First-principles data

Crystal	Space group	Case	Functional	Result
InCrO2	C2/m	-1.5% biaxial strain in the (010) plane	r²SCAN	d_max from In to its first coordination shell 2.216 Å; ε_⊥ (normal to the (010) plane) 0.863 %
orthorhombic LaInHgS₃	Cmcm, #63	ε_[100] = -0.5%, uniaxial	r²SCAN	d_max from In to its first coordination shell 3.222 Å; average strain perpendicular to the loading direction 0.154 %
LaPdInGa2	Imm2	+3% biaxial strain in the (100) plane	r²SCAN	d_max from In to its first coordination shell 2.803 Å; ε_⊥ (normal to the (100) plane) -2.547 %
In5BAs6	Pm	+1% biaxial strain in the (001) plane	r²SCAN	d_max from In to its first coordination shell 2.781 Å; ε_⊥ (normal to the (001) plane) -0.539 %
monoclinic ordered In₀.₂Ga₀.₂Al₀.₆Sb	Cm, #8	+0.8% isotropic strain within the (001) plane	r²SCAN	d_max from In to its first coordination shell 2.838 Å; ε_⊥ (normal to the (001) plane) -0.709 %
InNbO4	P2/c	+1.6% uniaxial strain along [100]	r²SCAN	d_max from In to its first coordination shell 2.255 Å; average strain perpendicular to the loading direction -0.632 %
orthorhombic IrIn₂BiO₈	Cmmm, #65	+1.6% isotropic strain within the (001) plane	r²SCAN	d_max from In to its first coordination shell 2.227 Å; ε_⊥ (normal to the (001) plane) -0.981 %
orthorhombic ordered In₀.₇₅Ga₀.₂₅As₀.₅Sb₀.₅	Fmm2, #42	-	GGA-PBEsol	d_max from In to its first coordination shell 2.784 Å